Simulation summary

Cr₂MnV₃ (P4/mmm, No. 123) by r²SCAN -> avg. Im ε_inter for λ from 800 to 2500 nm 23
GePd₈Sb₂ (Immm, No. 71) by r²SCAN -> avg. Im ε_inter for λ from 800 to 2500 nm 46
Mg2Pd8Te (Immm) by r²SCAN -> avg. Im ε_inter for λ from 800 to 2500 nm 38
LaP₂Rh₅Sn (P4/mmm, No. 123) by r²SCAN -> avg. Im ε_inter for λ from 800 to 2500 nm 27
NaSr3Mg8 (R3m) by r²SCAN -> avg. Im ε_inter for λ from 800 to 2500 nm 38
ThRu4B4 (I41/acd) by r²SCAN -> avg. Im ε_inter for λ from 800 to 2500 nm 28
As₃BiLa₂Rh₄ (P4̄m2, No. 115) by r²SCAN -> avg. Im ε_inter for λ from 800 to 2500 nm 33
Au₂SbTe₂ (P3̄m1, No. 164) by r2SCAN+rVV10 -> avg. Im ε_inter for λ from 800 to 2500 nm 47